Simulation summary

crystal  space group  theory  result
C26H20B2Cl2N4O4  P-1  r2SCAN+rVV10  electron effective mass along the a axis 3.0 m_0
Tl2SrTa2O7  I4/mmm  r2SCAN meta-GGA  electron mass m* in the basal (ab) plane 0.32 m_0
CeYBr5  P21/m  r2SCAN+rVV10  me*[010] 4.1 m_0
trirutile Al2TeO6  -  r2SCAN meta-GGA  electron mass m* in the basal (ab) plane 0.48 m_0; electron effective mass along [001] 0.47 m_0
yellow-phase CsSnI3  Pnma  r2SCAN+rVV10  me*[010] 0.24 m_0; electron effective mass along the a axis 1.9 m_0; electron effective mass along [001] 21 m_0
BaCu2Te2  Pnma  r2SCAN+rVV10  me*[010] 0.24 m_0; electron effective mass along the a axis 0.86 m_0; electron effective mass along [001] 2.5 m_0
BaYAuTe2Se  Cmcm  r2SCAN+rVV10  electron effective mass along the a axis 0.38 m_0; electron effective mass along [001] 0.92 m_0; me*[010] 1.1 m_0
TiF3  C2/c  r2SCAN+U  electron effective mass along [001] 1.6 m_0; me*[010] 1.9 m_0; electron effective mass perpendicular to the bc plane 27 m_0
MnSeO4·5H2O  P-1  r2SCAN+U+rVV10  electron effective mass at 9° from the b axis 0.59 m_0; conduction-band effective mass 6° off the bc-plane normal 0.62 m_0; electron effective mass me* at 7° from the (001) normal 0.70 m_0
BaF4  R-3m  r2SCAN meta-GGA  electron effective mass along [001] 1.2 m_0
chromium difluoride  P2_1/c  r2SCAN+U  electron mass 5° off the c-axis 2.3 m_0; me*[010] 2.4 m_0; conduction-band effective mass 5° off the bc-plane normal 9.5 m_0
NiIn(BO3)2  P-1  r2SCAN+U  effective electron mass at 8° to the [1−10] direction 1.0 m_0; electron mass 18° off the c-axis 3.0 m_0; effective electron mass at 26° to the b* axis 18 m_0
BaMgH3F  Cmcm  r2SCAN meta-GGA  electron effective mass along [001] 0.30 m_0; electron effective mass along the a axis 0.54 m_0; me*[010] 0.79 m_0
BaB4O6F2  Cc  r2SCAN meta-GGA  electron effective mass perpendicular to the ab plane 0.57 m_0; me*[010] 0.82 m_0; electron effective mass along the a axis 0.85 m_0
Bi2O2BrCl  P4mm  r2SCAN+rVV10  electron mass m* in the basal (ab) plane 0.29 m_0; electron effective mass along [001] 0.85 m_0
In3AsP2  Cc  r2SCAN+rVV10  electron mass 25° off the c-axis 0.062 m_0; conduction-band effective mass 25° off the bc-plane normal 0.062 m_0; me*[010] 0.062 m_0